Calculated properties

Task: estimate the rev-vdW-DF2//r²SCAN+rVV10 result for the reaction Li(acac)* → Li vacancy + Li(acac)(g) at a top Li atom (originally bonded to 5 F) on LiF(100) (simulation cell with a 1.18 nm² cross-section parallel to the surface) (remark: not checked against measurements).
Answer: E_des(etch product) 2.11 eV

Task: estimate the HSE06-D3(BJ)//r²SCAN+rVV10 result for the reaction Zn(OCH3)* + F* → Zn vacancy + ZnF(OCH3)(g) at a top Zn atom (originally bonded to 5 F) on ZnF2(110) (1.65 nm² cell) (remark: not checked against measurements).
Answer: E_des(etch product) 3.91 eV